First-principles data

compound & case & functional & remark & closest Si(ads)–Ni(surf) contact [Å] & shortest Si-Si bond length at the adsorbate/surface interface [Å] & closest H(ads)–Ni(surf) contact [Å] & longest Si-H bond length in the adsorbate [Å] & internal Si-Si bond length of the adsorbate [Å] \\
\hline
Si2H6 adsorbed on Ni/Si-terminated NiSi(111) precovered with 0.6 iPr-dad per nm² & 1.54 nm² cell, iPr-dad: 1,4-diisopropyl-1,4-diazabutadiene & rev-vdW-DF2 & an adsorbed state may be short-lived & 2.33 & 2.81 & 1.60 & 1.70 & 2.36 \\